Computed values

compound & symmetry & system & theory & remark & work function φ [eV] \\
\hline
Nb$_{3}$TaTi$_{2}$(010) surface & P$\bar{1}$ & film thickness 5.3 Å & HSE06 & - & 3.65 \\
CoPtZn2 & Fm-3m & (110) surface, 10.4 Å film & HSE06 & - & 4.67 \\
In$_{3}$Se(10$\bar{1}$0) surface & R$\bar{3}$m & film thickness 3.4 Å & PBEsol & doubtful & 4.13 \\
CoNbAs(010) surface & Pnma & film thickness 7.4 Å & r2SCAN & - & 4.38 \\
In$_{2}$Pd$_{8}$La(010) surface & P$\bar{1}$ & film thickness 12.3 Å & AM05 & - & 4.36 \\
AgYSi(100) surface & Pnma & film thickness 14.1 Å & PBEsol & - & 2.42 \\
Ni$_{5}$Co$_{4}$(100) surface & I4/mmm & film thickness 3.7 Å & SOGGA & - & 4.50 \\
La2Sb & P4/nmm & (101) surface, 16.4 Å film & PBEsol & - & 2.63 \\
In$_{2}$PAs(11$\bar{2}$0) surface & P$\bar{6}$m2 & film thickness 3.9 Å & HSE06 & - & 5.78 \\
AgBa$_{5}$(110) surface & P4/mmm & film thickness 8.8 Å & PBEsol & - & 2.38 \\
Ag$_{2}$RhZr(100) surface & I4/mmm & film thickness 7.6 Å & r2SCAN & - & 4.20 \\
Zn$_{6}$Cu$_{6}$Mg(10$\bar{1}$1) surface & P6/mmm & film thickness 3.8 Å & r2SCAN & - & 4.21 \\